compound & symmetry & system & method & remark & result & lab value \\
\hline
NiRuSi4 & P4/mmm & - & RPBE & - & atomic volume 14 Å³ per atom & - \\
Ti$_{3}$MoN$_{2}$ & C2 & - & PBEsol & - & average DOS within approximately ±0.4 eV of the Fermi level 0.685 states/eV per atom & - \\
SnO$_{2}$ (0001) surface & P3$_{1}$21 & 8.3 Å slab & HSE06@PBE & - & conduction band minimum below the vacuum level 5.4 eV & SnO2 (P42/mnm): electron affinity = 4.8 eV \\
Al$_{2}$NP & P3m1 & - & PBE & - & calculated band-gap energy 0.0 eV & - \\
Fe$_{3}$Co$_{2}$Ni & P4/mmm & point defect $\mathrm{Au_{Ni}}$, sublattice concentration 1/4 & PBE & doubtful & total spin magnetic moment of the cell 47.44 μ_B & - \\
FeSb$_{2}$ (010) surface & Pnnm & 12.9 Å slab & PBEsol & doubtful & surface energy γ 1.3 J/m² & - \\
Cd$_{2}$Zn$_{3}$S$_{5}$ & Cm & point defect $\mathrm{Va_{S}}^{0}$ (site 1 of 5), periodic cell with 30 atoms & PBE & - & calculated width of the largest electronic gap close to E$_{F}$ 1.699 eV; calculated energy gap between occupied and unoccupied states 1.699 eV & - \\
Mo$_{2}$AlC MAX phase & P6$_{3}$/mmc & - & PBE & - & a 3.021 angstrom; unit-cell edge length c 13.52 angstrom & - \\
Bi2Pd & I4/mmm & (100) surface, 8.4 Å film & PBE & - & average DOS within approximately ±0.2 eV of the Fermi level 0.518 states/eV per atom & - \\
TaNbW$_{3}$ (110) surface & I4mm & 4.6 Å slab & PBEsol & doubtful: it includes the strain energy of another functional's geometry & surface energy γ 3.2 J/m² & - \\
MgCdZn2Te4 & Cm & (010) surface, 6.6 Å film & PBEsol & - & conduction band minimum below the vacuum level 3.7 eV & - \\
HfTiN (010) surface & Cmmm & 11.2 Å slab & r²SCAN+rVV10 & doubtful: it includes the strain energy of another functional's geometry & surface energy γ 3.1 J/m² & - \\